Calculated properties

compound & functional & remark & result \\
\hline
the gas-phase reaction As(nPr)3 → AsH(nPr)2 + propene & PBE0-D3(BJ) & - & magnitude of the transition state's imaginary frequency 1045 cm-1; C-H distance in the transition state (breaking bond) 1.372 Å; As-C distance in the transition state (breaking bond) 2.634 Å; As-H distance in the transition state (forming bond) 1.782 Å \\
gas-phase reaction BiH2Et → BiH + C2H6 & PBE0-D3(BJ) & a structure keeps a stray imaginary mode & magnitude of the transition state's imaginary frequency 1231 cm-1; Bi-H distance in the transition state (breaking bond) 1.818 Å; Bi-C distance in the transition state (breaking bond) 2.561 Å; C-H distance in the transition state (forming bond) 1.537 Å \\
the gas-phase reaction BBr3 + H2O → BBr2(OH) + HBr & PBE0-D3(BJ) & - & magnitude of the transition state's imaginary frequency 1012 cm-1; O-H distance in the transition state (breaking bond) 1.230 Å; B-Br distance in the transition state (breaking bond) 2.483 Å; Br-H distance in the transition state (forming bond) 1.679 Å; B-O distance in the transition state (forming bond) 1.469 Å \\
gas-phase reaction HfCl3(NHMe) → HfHCl3 + HN=CH2 & PBE0-D3(BJ) & - & magnitude of the transition state's imaginary frequency 194 cm-1; C-H distance in the transition state (breaking bond) 2.098 Å; Hf-N distance in the transition state (breaking bond) 2.311 Å; Hf-H distance in the transition state (forming bond) 1.863 Å \\